First-principles data

orthorhombic Ge4IrLa2Ru (space group Amm2) | r2SCAN meta-GGA | interband ε2 (0.5 eV): 52 | interband ε2 (0.75 eV): 34 | interband ε2 (1 eV): 28 | interband ε2 (1.25 eV): 17 | interband ε2 (1.5 eV): 18 | interband ε2 (2 eV): 13
orthorhombic IrTm3 (space group Pnma) | r2SCAN meta-GGA | interband ε2 (0.5 eV): 74 | interband ε2 (0.75 eV): 42 | interband ε2 (1 eV): 33 | interband ε2 (1.25 eV): 25 | interband ε2 (1.5 eV): 18 | interband ε2 (2 eV): 18
Nb12RuAu3 (space group Pmmm) | r2SCAN meta-GGA | interband ε2 (0.5 eV): 137 | interband ε2 (0.75 eV): 91 | interband ε2 (1 eV): 66 | interband ε2 (1.25 eV): 53 | interband ε2 (1.5 eV): 44 | interband ε2 (2 eV): 34
monoclinic BaIn2Ni2 (space group C2/m) | r2SCAN meta-GGA | interband ε2 (3 eV): 8.7 | interband ε2 (5 eV): 6.1
MoZn5Al8 (space group I-4m2) | r2SCAN meta-GGA | interband ε2 (3 eV): 24 | interband ε2 (5 eV): 6.1
rhombohedral AlBa2PPd6 (space group R-3m) | r2SCAN meta-GGA | interband ε2 (3 eV): 11 | interband ε2 (5 eV): 4.9
orthorhombic B2HfNi5 (space group Immm) | r2SCAN meta-GGA | interband ε2 (0.5 eV): 63 | interband ε2 (0.75 eV): 61 | interband ε2 (1 eV): 63 | interband ε2 (1.25 eV): 41 | interband ε2 (1.5 eV): 35 | interband ε2 (2 eV): 24
monoclinic Ba3Bi2Sb4 (space group C2/m) | r2SCAN+rVV10 | interband ε2 (3 eV): 10 | interband ε2 (5 eV): 7.0